Calculated properties

r2SCAN+rVV10 predicts that zinc- and silicon-codoped wurtzite GaN, with 16.7% and 16.7% of cation sites occupied, respectively (stress-free, one quasi-random Ga32Zn8Si8N48 cell, uniform polarization reversal through the layered hexagonal structure) has an average anion displacement during polarization switching, measured against the cations of 1.269 angstrom and a Z* of an anion averaged over its travel of -2.97 e.